* amorphous InGaZnO4, O atom (bonded to 2 In and 2 Zn; 3.44 Å from the defect) at an O vacancy (charge 0; the missing O was bonded to 2 Ga and 1 Zn; nearest metals Ga at 2.3 Å, Zn at 2.7 Å, Ga at 3.1 Å, Ga at 3.2 Å and Zn at 3.5 Å): LAK on r2SCAN geometries (remark: such values missed their lab check; a learned potential made the glass; includes a lasting rearrangement of the glass) ¹⁷O NMR quadrupolar coupling parameter C_Q 2.06 MHz